| compound | symmetry | case | theory | remark | result | experimental value |
|---|---|---|---|---|---|---|
| PbCl2F | No. 139 | - | PET-MAD-S 1.6 (machine-learned potential) | doubtful: the cell and its end members may not have kept one structure | energy relative to the composition-weighted average of PbF3 and PbCl3 in their Fm-3m forms -2.611 meV/atom | - |
| MgSe (magnesium selenide) | No. 160 | - | r²SCAN | - | Voigt–Reuss–Hill shear modulus 17.84 GPa; isotropic Young's modulus in the Voigt–Reuss–Hill (VRH) scheme 47.86 GPa; second-order elastic constant C11 76.62 GPa; second-order elastic constant C12 41.32 GPa; second-order elastic constant C13 34.03 GPa | - |
| 3C-silicon carbide | No. 216 | +1% biaxial strain in the (111) plane, other dimensions held | HSE06+BSE | - | BSE refractive index at 589 nm 2.770 | unstrained SiC (cubic, F-43m): refractive index = 2.6264 (at 691 nm, 300 K, high purity, defect free) |
| TiRh2Zn | No. 225 | - | GGA-PBEsol | - | V/N 13.6 Å3/atom | - |
| SrAuAs | No. 194 | - | r2SCAN-L | - | V/N 25.1 Å3/atom | - |
| SrPbTeO6 | No. 149 | - | r²SCAN | - | hole conductivity effective mass (directional harmonic mean) 4.581 m0 | - |
| KVBr6 | C2/m | - | PET-OMat-S (machine-learned potential) | - | Voigt–Reuss–Hill shear modulus 1.76 GPa; isotropic Young's modulus in the Voigt–Reuss–Hill (VRH) scheme 4.73 GPa; VRH Poisson's ratio 0.343; polycrystalline longitudinal elastic wave velocity vl 1.513 km s⁻¹; speed of sound (shear waves, polycrystal) 0.739 km s⁻¹; θD from elastic constants 74.40 K | - |
| B3NP2 | Imm2 | - | PET-OMAD-S (machine-learned potential) | - | V/N 9.5 Å3/atom | - |
| TiSn2Se6 | No. 12 | - | MN15-L | - | calculated minimum vertical band gap 0.728 eV | - |
| CsPt2Se3 | No. 166 | - | r²SCAN | - | ΔHf -0.79 eV per atom | - |
| KCa2TaO5 | Immm | - | GGA-PBEsol | - | compression modulus 118 GPa | - |
| ScRhNiIn | No. 216 | - | GGA-PBEsol | - | electronic DOS in a window of about ±0.2 eV centered on the Fermi energy 0.757 states/eV per atom; average band velocity magnitude at EF 4.093 10⁵ m/s; directionally averaged bare plasma frequency 5.270 eV; orientationally averaged ρλ figure of merit 8.772 10⁻¹⁶ Ω m² | - |